[DFT-PBEsol] Cd3Be2S5 in Imm2: lowest optical phonon at the zone centre (negative if imaginary) = 47.49 cm⁻¹, mean electronic relative permittivity = 6.048, long-wavelength refractive index (mean over directions) = 2.459